DFT results

crystal, symmetry, functional, longitudinal speed of sound in a polycrystal [km/s], transverse speed of sound in a polycrystal [km/s], elastic Debye temperature [K]
monoclinic In₃SnSr₂, No. 8, DFT (PBEsol), 3.291, 1.792, 193.3
Ga3Al2P3Sb2, Imm2, DFT (PBEsol), 5.370, 3.071, 355.8
rhombohedral SSc₂Se, No. 166, DFT (PBEsol), 6.031, 3.328, 418.6
Ca2Cu4Se3S, Cm, DFT (PBEsol), 4.391, 2.016, 256.8
triclinic Al₄GaN₄P, No. 1, DFT (PBEsol), 8.876, 5.006, 721.0
LiNbOsSi, F-43m, DFT-LDA, 5.979, 3.184, 444.3
orthorhombic Cd₃In₂S₈Zn₂, No. 22, DFT (PBEsol), 4.143, 2.124, 247.6
monoclinic AsGaIn₄N₄, No. 8, PET-OMat-S (machine-learned potential), 5.081, 2.729, 351.7